| Compound | System | Functional | Remark | Bond length Si-Si [Å] | Shortest bond length Si-Ti [Å] | Longest bond length Si-Ti [Å] | Bond length Si-Al (to the adsorbate) [Å] |
|---|---|---|---|---|---|---|---|
| bare C54-TiSi2(001) | surface Si atom (bonded to Si and 4 Ti, and to Al of the adsorbate; 0.2 Å below the adsorbate-free surface's top heavy atom) beside reacted AlMe2Cl (inserted into a surface bond), coverage 0.64 per nm² | r2SCAN+rVV10 | the thin slab distorts; the surface is metastable, as it has a lower form; other products may be lower | 2.37 | 2.55 | 2.77 | 2.65 |